First-principles data

At the PBEsol at r²SCAN's lattice level, the N-Mg pair (N(P)–Mg(In)) in cubic InP (F-43m) (charge state -1, C_3v symmetry) shows a bond length r(Mg–N) at the defect centre (64-site cell, one-point Brillouin-zone sampling) of 2.135 Å.